Computed values

a C dangling bond back-bonded to three Si atoms near the interface of SiO2 on the polar (0001) and (000-1) faces of 4H-SiC (0.8 Å into the 4H-SiC from interface 2, the C face, (000-1), of 4H-SiC against SiO2, total charge -1, reaction: C-H + H in a bond of the channel → bare C + H2) was studied in HISS (remark: one path at one site in one model; the bonds that change differ from those named; only one step of a longer route, starting from an intermediate; the same calculation in HSE06 missed its lab check), where its reaction energy equals 1.61 eV. zinc blende GaN with Zn on 6.25% of the cation sites and W on 2.08% of the cation sites (stress-free, one quasi-random Ga44Zn3WN48 cell) was studied in PBEsol (remark: not checked against measurements), where its ΔE relative to wurtzite equals 1.0 meV per formula unit. Within PBEsol, the band of the Si-O stretch of OH bonded to Ru and Si (one mode per cell) at the reacting site after the step O-H* + Ru(EtCp)(dmpd) → O-Ru(dmpd)* + EtCpH (dmpd = 2,4-dimethylpentadienyl) on hydroxylated α-cristobalite SiO2(101) (single silanols, 4.9 OH/nm²) (A_cell = 1.6 nm²) (remark: not checked against measurements; the product may have lower forms) is found to have an IIR per cell (E ⊥ surface) of 33 km/mol. Diffusion of interstitial O in sphalerite ZnTe (path: the lowest for long-range travel, charge 0) was studied in r2SCAN (remark: not checked against measurements), where its migration barrier equals 0.86 eV, its activation volume for migration (positive when the barrier increases with pressure) equals -0.8 Å3, its rate of change of the diffusion barrier with equibiaxial tensile strain in the (001) plane, lowest value over orientations equals -14 meV/%, its rate of change of the diffusion barrier with equibiaxial tensile strain in the (001) plane, highest value over orientations equals 36 meV/%, its minimum strain derivative of the migration barrier over orientations, uniaxial stress along [110] (tensile strain positive) equals -7 meV/% and its maximum strain derivative of the migration barrier over orientations, uniaxial stress along [110] (tensile strain positive) equals 22 meV/%. The N-Si pair (N_{O}–Si_{Al}) in theta-Al2O3 (lowest-energy structure taken separately for each charge) was studied in DD-r²SCAN (remark: the pair may not be bound; not checked against measurements), where its relaxation volume in charge state +2 with the Fermi level at the valence band maximum equals 2.5 Å3, its defect relaxation volume in charge state +2 at EF = E_CBM equals 17.0 Å3, its linear strain dependence of the formation energy under in-plane biaxial tension on (001), defect charge +2, Fermi level pinned at the valence band edge equals -238 meV/% and its ∂E_form/∂ε for [100] uniaxial loading with free lateral relaxation, tensile strain positive, charge +2, Fermi energy at the VBM equals -144 meV/%. AlI3 adsorbed on the I-precovered Al-terminated θ-CuAl2(001) surface (6.8 I atoms/nm²) (lateral cell area: 1.46 nm²) was studied in rev-vdW-DF2 (remark: the surface itself rearranges), where its net Bader charge of the adsorbate equals 0.02 e, its work-function difference between the surface with and without the adsorbate equals -0.06 eV and its highest-frequency harmonic mode of the adsorbate equals 412 cm-1. Within r2SCAN, a Ga atom (bonded to 5 O; 3.96 Å from the defect) at an O vacancy holding two H (charge +2; as one H on metal and a hydroxyl; the missing O was bonded to 1 In, 1 Ga and 1 Zn; nearest metals Ga at 2.0 Å, In at 2.2 Å, Zn at 2.2 Å, Ga at 3.2 Å and Ga at 3.8 Å) in amorphous indium gallium zinc oxide with an atomic ratio of In:Ga:Zn = 1:4:1 (remark: such values missed their lab check; a learned potential made the glass) is found to have a ⁷¹Ga quadrupole coupling constant (C_Q) of -13.8 MHz and an asymmetry parameter η of the electric field gradient tensor of 0.71. a shorted capacitor of wurtzite Al0.67Sc0.33N (0001) between Ti-ended TiN(111) electrodes (8 cation planes thick, ordered alloy with zigzag chains of the rarer cation, rock-salt TiN strained to fit the film, abrupt single-domain model, with Ru in place of the metal of the electrode's first plane at its top interface) was studied in TASK on r²SCAN+rVV10 geometries (remark: not checked against measurements; the electrode is strained by up to 5.6%; an electrode reconstructed; such voltages were far off in lab checks, mostly with the wrong sign), where its built-in voltage Vbi (top minus bottom electron barrier, D = 0) equals 0.64 V. the reaction Ir(EtCp)(chd)* + O* → Ir(EtCp)* + cyclo[CH(O)CHCH2CH2CHCH]* on Ir(111) precovered with 5.0 O per nm² (1.61 nm² cell, chd: 1,3-cyclohexadiene) was studied in harmonic transition-state theory on r²SCAN+rVV10//rev-vdW-DF2 (remark: the same calculation in rev-vdW-DF2 missed its lab check on clean surfaces' barriers; an adsorbed state may be short-lived; the barrier may be too high, as the path starts above the reactants' lowest state; a lower path, on which other bonds change too, may exist; the barrier may be too low, as DFT didn't follow the whole path; the path may rise further; only an estimate, as no saddle converged; may be too fast, as any rise to the separated fragments isn't counted), where its log10 of the forward reaction rate per site in s⁻¹ at unit coverages and 200 °C equals -11.0, its log10 of the forward reaction rate per site in s⁻¹ at unit coverages and 300 °C equals -6.8 and its log10 of the forward reaction rate per site in s⁻¹ at unit coverages and 400 °C equals -3.8. the Ge–N bond-breaking step in wet etching of surface-oxidized germanium nitride by aqueous HF with H3O⁺ (GeF3-NHGe(OH)3 cluster) (microsolvated by 3 additional H2O, c(preassociated etchant) = 1 mol/L, competing associative path, not the lowest path found) was studied in LC-ωPBE-D3(BJ)/SMD//B3LYP-D4 (remark: this method missed its lab check; rough, as a constrained structure stands in for a saddle), where its largest free energy barrier at 25 °C measured from the reactants or any preceding minimum equals 48.1 kJ mol⁻¹. Within optB88-vdW//rev-vdW-DF2, the reaction Ti(CH3CH(CH2)O)(CH3CH(CH3)O)* → Ti(CH3CH(CH3)O)* + CH3CH(CH2)O* on Si/Ti-terminated Ti5Si3(0001) (remark: this method puts whole depositions too far uphill; the program warned about an electronic state) is found to have a ΔE_rxn (species adsorbed separately) of 0.48 eV. An O atom (of a hydroxyl; neighbours In at 2.16 Å (which has 6 O), In at 2.27 Å (6 O), In at 2.32 Å (6 O); H at 0.991 Å; 0.99 Å from the defect) at interstitial H (charge -1; as a hydroxyl; nearest metals In at 2.5 Å, In at 2.7 Å, In at 2.7 Å, In at 2.7 Å and In at 2.8 Å) in a-In-Ga-O (cation ratio In:Ga = 2:1) was studied in r²SCAN ΔSCF (remark: a learned potential made the glass; metals trap two of the electrons, and in HSE06 such forms are almost never as stable as charge +1; includes a lasting rearrangement of the glass; without the cell's charged background, about 0.2 eV higher per unit of positive charge), where its core-electron binding energy shift ΔCEBE of O 1s from the O mean in the defect-free film equals 1.24 eV.